DFT results

With r2SCAN meta-GGA, we obtain for monoclinic ordered SrCuSi$_{0.75}$Ge$_{1.25}$ (Cm) (remark: doubtful: this method may have relaxed the cell to another structure than the given one) a formation energy referenced to the Cmcm phases of SrCuSi$_2$ and SrCuGe$_2$ of 5.249 meV per atom.

With r2SCAN meta-GGA, we obtain for a (100)-oriented film of Ni$_2$Si (about 8 Å thick, with Pd for the outermost Ni) a work function Φ of 4.82 eV.

With TASK, we obtain for the (100) surface of Ag2Al2SSe3 (C2) (16.3 Å film) an EA of 3.76 eV.

With HSE06 hybrid DFT, we obtain for rhombohedral ScAl$_2$GaO$_6$ (R3) a calculated band gap of 6.56 eV.

Calculations on a two-dimensional (2D) nanosheet of orthorhombic PuBr$_3$ (Cmcm) (2 layers) with LDA+U yield an ionization potential of 7.03 eV.

With DFT (PBEsol), we obtain for yttrium on the hafnium site (YHf) in tetragonal Hf$_2$Ge (I4/mcm) (1 in 16) a ΔE$_{sub}$ of 0.64 eV.

With r2SCAN meta-GGA, we obtain for ruthenium on the iridium site (RuIr) (13-fold site) in tetragonal Ti$_2$Ir$_6$B (P4/mmm) (1 in 24) a density of electronic states g(E) within roughly 0.4 eV on either side of the Fermi level of 0.344 states/eV per atom.

Calculations on Ca2Rh2Sb (C2/c) with HSE06 hybrid DFT yield a density of electronic states g(E) within roughly 0.2 eV on either side of the Fermi level of 0.199 states/eV per atom.